Fe3PtNi2, (110) slab, thickness: approx. 7 Å, indexing: ordered cell, substitution: Mn for outermost Fe | PBEsol | mean distance to the nearest neighbour: 2.467 Å | height between the outermost atoms: 5.782 Å | distance from a replaced site to the nearest atom of the rest of the film: 2.487 Å
orthorhombic Pd5Sn (space group Cmmm) | SevenNet-0 (machine-learned potential) (remark: without LO-TO splitting) | highest zone-center phonon frequency: 164 cm⁻¹
rhombohedral TiPd4Al3 (space group R-3m), (11-20) surface plane, 10.9 Å thick | WC | work function: 4.4 eV
monoclinic La3Ni4Ga2 (space group C2/m), (0 1 0) surface plane, 8.4 Å thick | HSE06 | calculated band gap: 0.0 eV
SiBiTe3, neutral antisite Si on the Bi sublattice in a sheet, 30-atom supercell | LDA (remark: doubtful) | net spin moment of the cell: 0.500 μB | largest spin moment on one atom: 0.112 μB
trigonal CsKCd2Sb2 (space group P-3m1), (11-20) surface plane, 9.6 Å thick | HSE06 | calculated smallest direct gap: 1.417 eV
Cd2HgS3 (space group Cmc21), (100) surface, 6.2 Å film | HSE06 | calculated smallest direct gap: 2.547 eV
orthorhombic Ni7AgB4 (space group Immm), small pair separation | AM05 | density of states within about 0.4 eV of the Fermi level: 0.588 states/eV per atom
ScRu2P2 (space group I4/mmm), neutral Ar interstitial, 25-atom cell, from the pure elements | optB86b-vdW (remark: doubtful: it includes the strain energy of another functional's geometry) | formation energy: 8.6 eV
tetragonal Hf2ZrTiO8 (space group P-42m), neutral Hf monovacancy, 24-atom supercell | optB86b-vdW | net spin moment of the cell: 4 μB | largest spin moment on one atom: 0.489 μB
rhombohedral HgZnS2 (space group R3m), (11-20) surface plane, 4.0 Å thick | HSE06 | ionization potential: 6.5 eV
tetragonal Hg3STe2 (space group I-4m2), As dopant on a S site, 1 in every 5 substituted | HSE06 (remark: doubtful) | net spin moment of the cell: 3 μB